Calculated properties

one Cu atom on free-standing pristine monolayer 1T-SnS2 by r2SCAN+rVV10 (remark: this method missed its lab check) → binding energy (at its deepest site, against the free atom, positive if bound) 3.16 eV, energy relative to the free atom (at the transition state for passing through) -1.03 eV, energy relative to bulk Cu (at its deepest site) 0.97 eV, energy relative to bulk Cu (at the transition state for passing through) 3.11 eV
one zinc atom on an unsupported, defect-free monolayer of 1T-HfS2 by RPBE on r2SCAN+rVV10 geometries (remark: the same calculation in r2SCAN+rVV10 missed its lab check) → binding energy (at its deepest site, against the free atom, positive if bound) -0.15 eV
single Ru atom on freestanding graphene containing a C monovacancy at 2% biaxial tension by RPBE on r2SCAN+rVV10 geometries (remark: the same calculation in r2SCAN+rVV10 missed its lab check) → binding energy (at its deepest site, against the free atom, positive if bound) 8.51 eV, energy relative to the free atom (at the transition state for passing through) -4.95 eV, energy relative to an adatom on the pristine sheet (at its deepest site) -7.33 eV, energy relative to an adatom on the pristine sheet (at the transition state for passing through) -3.77 eV
Cu (Fm-3m), Ti-S pair (Ti on Cu's site and S on Cu's site), 108-site supercell by PBEsol on rescaled r2SCAN geometries (remark: the same calculation in r2SCAN missed its lab check on indium's pairs in Cu and Ag) → binding energy (of the most stable configuration found, positive if they attract) 0.335 eV
isolated Ta atom on defective free-standing ML 1T-ZrS2 (one V_S, upper S sublayer) by rev-vdW-DF2 on r2SCAN+rVV10 geometries (remark: the same calculation in r2SCAN+rVV10 missed its lab check; a lower state that displaces an atom of the sheet isn't counted) → binding energy (at its deepest site, against the free atom, positive if bound) 6.36 eV, energy relative to an adatom on the pristine sheet (at its deepest site) -0.28 eV
single Au atom on freestanding graphene containing a C monovacancy at 6% biaxial tension by RPBE on r2SCAN+rVV10 geometries (remark: the same calculation in r2SCAN+rVV10 missed its lab check) → binding energy (at its deepest site, against the free atom, positive if bound) 3.05 eV, energy relative to the free atom (at the transition state for passing through) -2.20 eV, energy relative to an adatom on the pristine sheet (at its deepest site) -3.15 eV, energy relative to an adatom on the pristine sheet (at the transition state for passing through) -2.30 eV
one Cr atom on free-standing monolayer 1T-HfSe2 with two Se vacancies, one in each face and as close as they can be by HSE06+rVV10 on r2SCAN+rVV10 geometries (remark: the same calculation in r2SCAN+rVV10 missed its lab check; the empty opening is metastable) → binding energy (at its deepest site, against the free atom, positive if bound) 2.57 eV, energy relative to the free atom (at the transition state for passing through) -1.44 eV, energy relative to an adatom on the pristine sheet (at its deepest site) -0.53 eV, energy relative to an adatom on the pristine sheet (at the transition state for passing through) 0.60 eV
one Ag atom on free-standing monolayer 1T-TiS2 with two S vacancies, one in each face and as close as they can be by rev-vdW-DF2 on r2SCAN+rVV10 geometries (remark: the same calculation in r2SCAN+rVV10 missed its lab check; the empty opening is metastable) → binding energy (at its deepest site, against the free atom, positive if bound) 2.22 eV, energy relative to the free atom (at the transition state for passing through) -1.13 eV, energy relative to an adatom on the pristine sheet (at its deepest site) -0.34 eV, energy relative to an adatom on the pristine sheet (at the transition state for passing through) 0.74 eV
one Rh atom on free-standing monolayer 1H-MoS2 with two S vacancies, one in each face and as close as they can be by r2SCAN+rVV10 (remark: this method missed its lab check) → binding energy (at its deepest site, against the free atom, positive if bound) 4.60 eV, energy relative to the free atom (at the transition state for passing through) -1.80 eV, energy relative to bulk Rh (at its deepest site) 1.19 eV, energy relative to bulk Rh (at the transition state for passing through) 3.98 eV, energy relative to an adatom on the pristine sheet (at its deepest site) -1.62 eV, energy relative to an adatom on the pristine sheet (at the transition state for passing through) 1.18 eV
Ag adatom on free-standing 1H-WSe2 monolayer with a W monovacancy by HSE06+rVV10 on r2SCAN+rVV10 geometries (remark: the same calculation in r2SCAN+rVV10 missed its lab check) → binding energy (at its deepest site, against the free atom, positive if bound) 3.44 eV, energy relative to the free atom (at the transition state for passing through) -3.38 eV, energy relative to an adatom on the pristine sheet (at its deepest site) -2.83 eV, energy relative to an adatom on the pristine sheet (at the transition state for passing through) -2.78 eV
single Bi adatom on substrate-free graphene with a Stone-Wales defect by r2SCAN+rVV10 (remark: this method missed its lab check) → binding energy (at its deepest site, against the free atom, positive if bound) 0.15 eV, energy relative to the free atom (at the transition state for passing through) 8.39 eV, energy relative to bulk Bi (at its deepest site) 2.40 eV, energy relative to bulk Bi (at the transition state for passing through) 10.94 eV, energy relative to an adatom on the pristine sheet (at its deepest site) 0.03 eV, energy relative to an adatom on the pristine sheet (at the transition state for passing through) 8.57 eV
single Pd atom on a free-standing 1H-MoS2 sheet one layer thick, with one S vacancy on its upper face, stretched 2% biaxially by HSE06+rVV10 on r2SCAN+rVV10 geometries (remark: the same calculation in r2SCAN+rVV10 missed its lab check) → binding energy (at its deepest site, against the free atom, positive if bound) 4.30 eV, energy relative to the free atom (at the transition state for passing through) 0.39 eV, energy relative to an adatom on the pristine sheet (at its deepest site) -2.03 eV, energy relative to an adatom on the pristine sheet (at the transition state for passing through) 2.66 eV